Calculated properties

* Fe2CrV in F-43m, #216, (110) facet, 8.0 Å film: AM05 (remark: doubtful: it includes the strain energy of another functional's geometry) surface energy 3.25 J/m2
* AlCoVTi in F-43m, #216, (110) facet, 6.3 Å film: MACE-MPA-0+D3(BJ) (machine-learned potential) surface energy 2.78 J/m2
* epsilon1-Cu3Ge in Pmmn, #59, (001) facet, 4.5 Å film: DFT-HSE06 (remark: doubtful: it includes the strain energy of another functional's geometry) surface energy 0.90 J/m2
* rhombohedral HoOF, (0001) facet, 6.3 Å film: DFT-HSE06 (remark: doubtful: it includes the strain energy of another functional's geometry) surface energy 1.02 J/m2
* Fe2Al in I41/amd, (110) surface, 6.3 Å film: DFT-HSE06 (remark: doubtful: it includes the strain energy of another functional's geometry) surface energy 2.06 J/m2
* Hf2CSb in R-3m, #166, (11-20) facet, 8.5 Å film: rev-vdW-DF2 (remark: doubtful: it includes the strain energy of another functional's geometry) surface energy 1.90 J/m2
* Mo2WTaP4 in P3m1, #156, (11-20) facet, 6.4 Å film: vdW-DF3-opt1 (remark: doubtful: it includes the strain energy of another functional's geometry) surface energy 2.69 J/m2
* ZrMgN2 in Pnma, #62, (100) facet, 9.6 Å film: r²SCAN+D3(BJ)-ATM surface energy 1.71 J/m2
* Zn3LaCa2 in P4/mmm, #123, (110) facet, 10.2 Å film: BEEF-vdW (remark: doubtful: it includes the strain energy of another functional's geometry) surface energy 0.72 J/m2
* TaMnPt2 in I4/mmm, (100) surface, 7.7 Å film: DFT-HSE06 (remark: doubtful: it includes the strain energy of another functional's geometry) surface energy 2.18 J/m2
* Cu2Ag3Au2 in Cmmm, #65, (110) facet, 12.0 Å film: EAM (force field) surface energy 1.18 J/m2
* Al4Co3 in R3m, #160, (11-20) facet, 4.1 Å film: SevenNet-l3i5 (machine-learned potential) surface energy 1.69 J/m2